DFT results

formula, symmetry, system, functional, volume [Å³/atom]
Ga2SeS, P2/m, -, rev-vdW-DF2, 23.5
LiTiZr2O6, I4/m, -, r2SCAN, 10.1
CuCo2Al3, I4/mmm, -, r2SCAN, 11.8
Pt2PdMn3, P3m1, spins alternating (11-20) planes, HSE06, 15.6